DFT results

GGA-PBEsol run on La2 O5 Si1 (I41/amd) finished: average electron effective mass = 0.68 m₀
GGA-PBEsol run on ordered Cs1.5Rb0.5Te (P-4m2) finished: Debye temperature derived from elastic moduli = 96.88 K
LAK run on Ti1 V1 (Imma) finished: cell volume per atom = 16 Å³/atom
GGA-PBEsol run on rock-salt ZrC (Fm-3m), +1.5% biaxial strain in the (110) plane finished: frequency of the lowest Γ-point optical mode (negative values denote imaginary frequencies) = 398.2 cm-1
GGA-PBEsol run on Ag1 Cu2 Rh1 (Pmm2) finished: Poisson's ratio from the Hill-averaged bulk and shear moduli = 0.371, longitudinal sound speed in the polycrystalline material = 4.798 km/s, shear sound speed (polycrystalline) = 2.174 km/s, Debye temperature derived from elastic moduli = 307.3 K
HSE06 hybrid DFT run on Mo1 N6 Nb2 Zr3 (P-6m2) finished: electronic density of states near the Fermi level (within about 0.4 eV) = 0.330 states/eV per atom
GGA-PBEsol run on ordered Cd0.125Zn0.875Te (P3m1) finished: cell volume per atom = 29 Å³/atom
r2SCAN meta-GGA run on Br1 F2 I1 Pd1 Rb2 (Pm) finished: calculated bandgap = 1.0 eV
RS-DDH run on As1 Ca3 F3 (P21/m) finished: calculated smallest valence-to-conduction band gap at the same k-point = 2.127 eV
PET-OMat-S (machine-learned potential) run on Al4 Co1 Cu2 Ir1 (Cmm2) finished: frequency of the lowest Γ-point optical mode (negative values denote imaginary frequencies) = 103.6 cm-1
evGW@r2SCAN run on Cs2 F6 Ga1 Na1 (Fm-3m) finished: calculated smallest valence-to-conduction band gap at the same k-point = 11.55 eV
r2SCAN meta-GGA run on Br1 Cu1 I5 Na2 Y1 (P1) finished: frequency of the lowest Γ-point optical mode (negative values denote imaginary frequencies) = 31.12 cm-1